InI (space group Cmcm, No. 63) was studied in r2SCAN and r2SCAN+rVV10, where its highest polar longitudinal frequency equals 111 cm-1.
Within r2SCAN+rVV10 and HSE06, CoVS$_3$ (space group P2$_1$/m, No. 11) is found to have a highest polar longitudinal frequency of 418 cm-1.
HoVO3 (space group Pnma) was studied in r2SCAN+U and HSE06, where its highest polar longitudinal frequency equals 740 cm-1.
As$_2$SeS$_2$ (space group P2$_1$/c, No. 14) was studied in r2SCAN and r2SCAN+rVV10, where its highest polar longitudinal frequency equals 374 cm-1.
Within DFT (r2SCAN), Bi$_2$GeO$_5$ (space group Cm, No. 8) is found to have a highest polar longitudinal frequency of 782 cm-1.
Within r2SCAN and r2SCAN+rVV10, Bi$_2$SnTe$_4$ (space group R-3m, No. 166) is found to have a highest polar longitudinal frequency of 142 cm-1.
Within r2SCAN and r2SCAN+rVV10, HgZnTe$_2$ (space group Pmn2$_1$, No. 31) is found to have a highest polar longitudinal frequency of 191 cm-1.
Ba$_2$In$_2$O$_5$ (space group Pmm2, No. 25) was studied in DFT (r2SCAN), where its highest polar longitudinal frequency equals 713 cm-1.
Within r2SCAN and r2SCAN+rVV10, Cu$_2$CrSe$_4$ (space group I-42m, No. 121) is found to have a highest polar longitudinal frequency of 378 cm-1.
Ga$_2$AlTe$_3$ (space group C2/m, No. 12) was studied in r2SCAN and r2SCAN+rVV10, where its highest polar longitudinal frequency equals 382 cm-1.
Within r2SCAN and r2SCAN+rVV10, Ag$_2$In$_2$Se$_3$S (space group C2, No. 5) is found to have a highest polar longitudinal frequency of 330 cm-1.
Within DFT (r2SCAN), SrCF (space group C2/m, No. 12) is found to have a highest polar longitudinal frequency of 374 cm-1.
SrMnO(BO$_3$) (space group Pnma, No. 62) was studied in r2SCAN+U and HSE06, where its highest polar longitudinal frequency equals 1333 cm-1.
Within r2SCAN+U and HSE06, 1:2 ordered perovskite Ba$_3$CoNb$_2$O$_9$ is found to have a highest polar longitudinal frequency of 787 cm-1.
Within DFT (r2SCAN), sillenite-type Bi$_{12}$SiO$_{20}$ is found to have a highest polar longitudinal frequency of 881 cm-1.
Sr4Se3S (space group R-3m) was studied in r2SCAN and r2SCAN+rVV10, where its highest polar longitudinal frequency equals 263 cm-1.
Within r2SCAN and HSE06, Gd$_3$NCl$_6$ (space group P-1, No. 2) is found to have a highest polar longitudinal frequency of 566 cm-1.
Within PBEsol+U, double perovskite Ba2CoWO6 is found to have a highest polar longitudinal frequency of 699 cm-1.
Al$_4$SiO$_8$ (space group C2/m, No. 12) was studied in DFT (r2SCAN), where its highest polar longitudinal frequency equals 994 cm-1.
Within DFT (r2SCAN), SrCdB$_2$O$_5$ (space group C2/c, No. 15) is found to have a highest polar longitudinal frequency of 1441 cm-1.
BaTi$_6$O$_{13}$ (space group P-1, No. 2) was studied in DFT (r2SCAN), where its highest polar longitudinal frequency equals 864 cm-1.
Sr$_2$Bi$_2$O$_5$ (space group P2$_1$/m, No. 11) was studied in DFT (r2SCAN), where its highest polar longitudinal frequency equals 668 cm-1.
Within DFT (r2SCAN), BaSr$_2$Hf$_2$O$_7$ (space group I4/mmm, No. 139) is found to have a highest polar longitudinal frequency of 704 cm-1.
Gd2Zn(SO4)2(TeO3)2 (space group P-1) was studied in r2SCAN and HSE06, where its highest polar longitudinal frequency equals 1229 cm-1.
GaAlSb$_2$ (space group R3m, No. 160) was studied in r2SCAN and r2SCAN+rVV10, where its highest polar longitudinal frequency equals 332 cm-1.
Within DFT (r2SCAN), layered Li$_2$Ti$_3$O$_7$ is found to have a highest polar longitudinal frequency of 968 cm-1.
Within DFT (r2SCAN), SrAg2SiS4 (space group I222) is found to have a highest polar longitudinal frequency of 537 cm-1.
Co$_2$As$_2$O$_5$ (space group P-1, No. 2) was studied in r2SCAN+U and HSE06, where its highest polar longitudinal frequency equals 818 cm-1.
Zn(HSeO$_3$)$_2$·2H$_2$O (space group P2$_1$/c, No. 14) was studied in r2SCAN and r2SCAN+rVV10, where its highest polar longitudinal frequency equals 3555 cm-1.
Within DFT (r2SCAN), BaTiTeO6 (space group P312) is found to have a highest polar longitudinal frequency of 723 cm-1.
Cd$_2$ZnS$_3$ (space group Imm2, No. 44) was studied in DFT (r2SCAN), where its highest polar longitudinal frequency equals 325 cm-1.
Pr4Si3S12 (space group R3c) was studied in DFT (r2SCAN), where its highest polar longitudinal frequency equals 568 cm-1.